{"compound": "PbCo₃(P₂O₇)₂", "space_group": "No. 14", "method": "r²SCAN+U and HSE06", "strongest infrared line wavenumber [cm-1]": 987, "maximum IR mode intensity [km/mol]": 1671, "total infrared absorption intensity [km/mol]": 16113, "wavenumber of the highest-lying longitudinal polar phonon [cm-1]": 1218}